| Formula | System | Functional | Remark | Result |
|---|---|---|---|---|
| vapor-phase ligand metathesis of Rh(CH$_2$CHCH$_2$)(CO)$_2$ with AlH$_3$ giving RhH(CO)$_2$ and AlH$_2$(CH$_2$CHCH$_2$) | - | PW6B95-D3(BJ)//ωB97X-D3(BJ) | not checked against measurements | heat of reaction ΔH at 298 K 84.2 kJ/mol |
| the gas-phase ligand exchange SiHCl3 + Al(C2H5)3 → SiCl3CH2CH3 + AlH(C2H5)2 | - | ωB97M-V//ωB97X-D3(BJ) | not checked against measurements | heat of reaction ΔH at 298 K -29.7 kJ/mol; ΔG of reaction at 100 °C and 1 bar -33.2 kJ/mol; ΔG of reaction at 200 °C and 1 bar -34.6 kJ/mol; ΔG of reaction at 300 °C and 1 bar -36.0 kJ/mol; ΔG of reaction at 400 °C and 1 bar -37.5 kJ/mol |
| gas-phase reaction Al(MeCp)Cl2 → Al(MeCp)Cl + Cl | - | PBE0-D3(BJ) | not checked against measurements | ΔH$_{rxn}$ at 298 K 463.6 kJ/mol; molar reaction entropy at 298 K, 1 bar 138 J/(mol K) |
| reaction of AlH(CH$_3$)$_2$ with SiH$_2$Cl$_2$ to form AlH(SiHCl$_2$)(CH$_3$) and CH$_4$ in the gas phase | - | PW6B95-D3(BJ)//ωB97X-D3(BJ) | not checked against measurements | heat of reaction ΔH at 298 K -10.2 kJ/mol |
| gas-phase reaction GaH2(NiPr2) → GaH + HNiPr2 | - | ωB97M(2)//PBE0-D3(BJ) | not checked against measurements | heat of reaction at 298 K (ΔH, negative if exothermic) 113.1 kJ/mol |
| gas-phase reaction ZrCp2Me2 + HF → ZrCp2MeF + CH4 | - | ωB97M-V//PBE0-D3(BJ) | not checked against measurements | heat of reaction at 298 K (ΔH, negative if exothermic) -215.3 kJ/mol; reaction Gibbs free energy at 298 K and 1 bar -215 kJ/mol; reaction Gibbs free energy at 500 K and 1 bar -215 kJ/mol; reaction Gibbs free energy at 700 K and 1 bar -213 kJ/mol |
| gas-phase reaction CoCp(CO)2 + Si(NH2)4 → Co(NH2)(CO)2 + Si(NH2)3(cyclo[CHCHCHCHCH]) | second reactant: a molecular model of an amino group; surface modeled: silicon nitride | ωB97M-V//ωB97X-D3(BJ) | not checked against measurements; a ground state's spin is unsure | heat of reaction ΔH at 298 K 213.7 kJ/mol; ΔG of reaction at 100 °C and 1 bar 187.1 kJ/mol; ΔG of reaction at 200 °C and 1 bar 180.6 kJ/mol; ΔG of reaction at 300 °C and 1 bar 174.1 kJ/mol; ΔG of reaction at 400 °C and 1 bar 167.6 kJ/mol |
| gas-phase reaction Sc(OEt)3 + H2O → Sc(OH)(OEt)2 + EtOH | - | PBE0-D3(BJ) | not checked against measurements | heat of reaction at 298 K (ΔH, negative if exothermic) 10.1 kJ/mol; ΔS of reaction at T = 298 K and p = 1 bar 24 J/(mol K) |
| gas-phase reaction Si(NHiPr)(OMe)3 → SiH(OMe)3 + HN=CMe2 | - | r²SCAN-D4//PBE0-D3(BJ) | not checked against measurements | heat of reaction at 298 K (ΔH, negative if exothermic) 154.1 kJ/mol |
| gas-phase reaction Ru(EtCp)2 → Ru(EtCp) + EtCp | - | r²SCAN-D4//PBE0-D3(BJ) | not checked against measurements | ΔH$_{rxn}$ at 298 K 567.1 kJ/mol |
| formation of MoHI(CO)5 from Mo(CO)5 and HI by gas-phase oxidative addition | - | PBE0-D3(BJ)//ωB97X-D3(BJ) | the same calculation in ωB97M-V missed its lab check on transition metals' reaction enthalpies | heat of reaction ΔH at 298 K -97.7 kJ/mol |
| gas-phase reaction SiHF3 → SiF2 + HF | - | PBE0-D3(BJ) | not checked against measurements | ΔH$_{rxn}$ at 298 K 286.0 kJ/mol; molar reaction entropy at 298 K, 1 bar 152 J/(mol K) |